First-principles data

| compound | space group | system | experiment | theory | remark | result |
|---|---|---|---|---|---|---|
| Co2HfV2 | I4/mmm | - | - | DFT (PBEsol) | - | volume 14.1 Å³ per atom |
| Ta4PtAl11 | C222 | - | - | MACE-MPA-0 (machine-learned potential) | - | bulk modulus 173 GPa |
| NaCuS | P4/nmm | (001) in-plane biaxial strain of +1% | - | DFT (PBEsol) | - | hole mass (harmonic mean over directions) 0.269 m_e; energy relative to the unstrained cell 0.905 meV/atom; mean in-plane stress, positive in tension 0.949 GPa |
| cubic PbTiO3 | Pm-3m | started as Pmmm | - | GW (G0W0@PBE) | - | calculated smallest direct gap 2.838 eV |
| Ca2HfVO6 | P4/mmm | - | - | DFT (PBEsol) | doubtful | net moment 0.07 μB per atom |
| MgCd2S2Se | P3m1 | - | - | GW (G0W0@PBE) | - | calculated band gap 1.93 eV |
| KBr (potassium bromide) | Pm-3m | - | KBr (NaCl structure, Fm-3m): band gap = 7.5 eV (approximate value) | B3LYP | - | calculated band gap 5.64 eV |
| PbSi3C2Ge2 | Cm | - | - | DFT (PBEsol) | doubtful: it includes the strain energy of another functional's geometry | energy of formation 0.26 eV per atom |
| ordered ZnS0.5Se0.5 | P3m1 | (0001) in-plane biaxial strain of -3% | - | DFT (PBEsol) | - | mean electron mass 0.14 electron masses |
| Ru2Co3Ni3 | P4mm | - | - | MACE-MPA-0 (machine-learned potential) | - | lowest optical phonon at the zone centre (negative if imaginary) 120.7 cm⁻¹ |
| Nb2O5 | Pmmn | - | Nb2O5 (phase not stated): band gap = 3.4 eV (n-type) | HSE06@PBE | - | calculated band gap 4.39 eV |
| Ga2InB3N6 | P3m1 | - | - | PET-OMat-S (machine-learned potential) | - | volume 9.4 Å³ per atom |